Calculated properties

Crystal	Symmetry	Functional	Result
SrCaAl2Si2N6	P1, no. 1	r²SCAN	N a-axis RMS displacement at 298 K 0.066 angstrom; rms vibrational amplitude of N in the b direction at 298 K 0.072 angstrom; N c-axis RMS displacement at 298 K 0.071 angstrom
TiSn2O6	P4_2/mnm, no. 136	r²SCAN	Ti c-axis RMS displacement at 298 K 0.056 angstrom; root-mean-square displacement of titanium perpendicular to the c axis at 298 K 0.067 angstrom; Sn c-axis RMS displacement at 298 K 0.049 angstrom; root-mean-square displacement of tin perpendicular to the c axis at 298 K 0.058 angstrom; O c-axis RMS displacement at 298 K 0.064 angstrom; root-mean-square displacement of oxygen perpendicular to the c axis at 298 K 0.076 angstrom